Simulation summary

[r2SCAN + spin-orbit coupling] Li2Sr6Cr2ON8 in P-1, electrons: S (300 K, doping 1e+18 cm⁻³) = -616 μV/K, S (300 K, doping 1e+19 cm⁻³) = -418 μV/K, S (300 K, doping 1e+20 cm⁻³) = -227 μV/K, S (300 K, doping 1e+21 cm⁻³) = -85 μV/K
[HSE06 + spin-orbit coupling] alpha-stannous tungstate, conduction-band electrons: S (300 K, doping 1e+18 cm⁻³) = -609 μV/K, S (300 K, doping 1e+19 cm⁻³) = -411 μV/K, S (300 K, doping 1e+20 cm⁻³) = -215 μV/K, S (300 K, doping 1e+21 cm⁻³) = -60 μV/K
[HSE06 + spin-orbit coupling] orthorhombic KAuSe in Cmcm, free holes: S (300 K, doping 1e+18 cm⁻³) = 491 μV/K, S (300 K, doping 1e+19 cm⁻³) = 296 μV/K, S (300 K, doping 1e+20 cm⁻³) = 130 μV/K, S (300 K, doping 1e+21 cm⁻³) = 69 μV/K
[r2SCAN + spin-orbit coupling] tetragonal Li4SrN2 in I41/amd, free holes (remark: The undoped crystal's own electrons and holes change the coefficient by 10 μV/K or more up to 10¹⁸ per cm³ at 900 K, and the second set's often at heavier doping and lower temperature too. Those values hang on the gap, and on giving electrons and holes the same relaxation time. r2SCAN usually makes a gap too narrow. HSE06 gives these bands a gap of 1.83 eV): S (300 K, doping 1e+18 cm⁻³) = 699 μV/K, S (300 K, doping 1e+19 cm⁻³) = 501 μV/K, S (300 K, doping 1e+20 cm⁻³) = 303 μV/K, S (300 K, doping 1e+21 cm⁻³) = 113 μV/K
[r2SCAN + spin-orbit coupling] Cd2Sn2Sb3P in C2, electrons (remark: The undoped crystal's own electrons and holes change the coefficient by 10 μV/K or more up to 10¹⁸ per cm³ at 600 K and up to 10¹⁹ at 900 K, and the second set's often at heavier doping and lower temperature too. Those values hang on the gap, and on giving electrons and holes the same relaxation time. r2SCAN usually makes a gap too narrow. HSE06 gives these bands a gap of 0.26 eV): S (300 K, doping 1e+18 cm⁻³) = -85 μV/K, S (300 K, doping 1e+19 cm⁻³) = -42 μV/K
[r2SCAN + spin-orbit coupling] AgAu3S2 in R-3m, electrons: S (300 K, doping 1e+18 cm⁻³) = -385 μV/K, S (300 K, doping 1e+19 cm⁻³) = -211 μV/K, S (300 K, doping 1e+20 cm⁻³) = -95 μV/K, S (300 K, doping 1e+21 cm⁻³) = -57 μV/K
[r2SCAN + spin-orbit coupling] Al2BiAs in I-42d, electrons (remark: The undoped crystal's own electrons and holes change the coefficient by 10 μV/K or more up to 10¹⁸ per cm³ at 900 K, and the second set's often at heavier doping and lower temperature too. Those values hang on the gap, and on giving electrons and holes the same relaxation time. r2SCAN usually makes a gap too narrow. HSE06 gives these bands a gap of 1.08 eV): S (300 K, doping 1e+18 cm⁻³) = -360 μV/K, S (300 K, doping 1e+19 cm⁻³) = -227 μV/K, S (300 K, doping 1e+20 cm⁻³) = -101 μV/K, S (300 K, doping 1e+21 cm⁻³) = -42 μV/K
[HSE06 + spin-orbit coupling] tetragonal SrAu2O4 in I41/a, free holes: S (300 K, doping 1e+18 cm⁻³) = 664 μV/K, S (300 K, doping 1e+19 cm⁻³) = 467 μV/K, S (300 K, doping 1e+20 cm⁻³) = 285 μV/K, S (300 K, doping 1e+21 cm⁻³) = 165 μV/K